| compound | space group | functional | result |
|---|---|---|---|
| rhombohedral Li10Cr2N7 (lithium chromium nitride) | R-3 | r2SCAN meta-GGA | highest magnetic moment on any atom 0.46 Bohr magnetons; magnetisation μ0M 0.06 T; magnitude of the spin polarization at the Fermi level 100 %; lowest energy among non-FM spin configurations, referenced to FM 5 meV per magnetic atom |
| K6Lu5VO12 | P-3m1 | r²SCAN+U | formation energy from the elements -2.92 eV/atom |